Computed values

Compound & Space group & System & Functional & Result \\
\hline
CN$_{2}$O$_{2}$Tm$_{2}$ & P$\bar{3}$m1 & hole-type charge carriers & r²SCAN+SOC & Seebeck coefficient S at T = 900 K and doping concentration 1e+18 cm⁻³ 833 μV/K; Seebeck coefficient S at T = 900 K and doping concentration 1e+19 cm⁻³ 635 μV/K; Seebeck coefficient S at T = 900 K and doping concentration 1e+20 cm⁻³ 437 μV/K; Seebeck coefficient S at T = 900 K and doping concentration 1e+21 cm⁻³ 240 μV/K \\
sulvanite (Cu$_{3}$S$_{4}$V) & - & - & r2SCAN & 11 component of the elastic stiffness tensor in Voigt notation 101 GPa; 12 component of the elastic stiffness tensor in Voigt notation 19.9 GPa; 44 component of the elastic stiffness tensor in Voigt notation 21.7 GPa \\
Cs2AgTaS4 & Fddd & holes & r²SCAN+SOC & Seebeck coefficient S at T = 900 K and doping concentration 1e+18 cm⁻³ 789 μV/K; Seebeck coefficient S at T = 900 K and doping concentration 1e+19 cm⁻³ 590 μV/K; Seebeck coefficient S at T = 900 K and doping concentration 1e+20 cm⁻³ 392 μV/K; Seebeck coefficient S at T = 900 K and doping concentration 1e+21 cm⁻³ 195 μV/K \\
Ag$_{2}$IF·H$_{2}$O & P2$_{1}$ & n-type carriers & HSE06+SOC & Seebeck coefficient S at T = 300 K and doping concentration 1e+18 cm⁻³ -333 μV/K; Seebeck coefficient S at T = 300 K and doping concentration 1e+19 cm⁻³ -152 μV/K; Seebeck coefficient S at T = 300 K and doping concentration 1e+20 cm⁻³ -42 μV/K \\